Calculated properties

According to HSE06 hybrid DFT, Ir on Ge's site in diamond-cubic Ge (Fd-3m) has a nearest-neighbor Ir-Ge distance (charge state 0) of 2.38 Å, an off-center distance of the Ir dopant, charge state 0 of 0.06 Å, a nearest-neighbor Ir-Ge distance (charge state -1) of 2.33 Å and an off-center distance of the Ir dopant, charge state -1 of 0.26 Å.